Within r²SCAN, a Zn atom (bonded to 4 O; 1.81 Å from the defect) at an O vacancy (charge +2; the missing O was bonded to 2 Ga and 2 Zn; nearest metals Zn at 1.8 Å, Zn at 2.5 Å, Ga at 2.5 Å, Ga at 2.6 Å and Zn at 3.5 Å) in InGaZnO<sub>4</sub> in a low-density amorphous state at 5.24 g/cm³ (remark: not checked against measurements; a learned potential made the glass; includes a lasting rearrangement of the glass; without the cell's charged background, about 0.2 eV higher per unit of positive charge; with the core hole its sign may differ) is found to have an initial-state Zn 1s binding-energy shift (relative to its element's mean in the defect-free film) of 0.42 eV and an initial-state Zn 1s binding-energy shift (relative to the same atom without the defect) of -0.26 eV.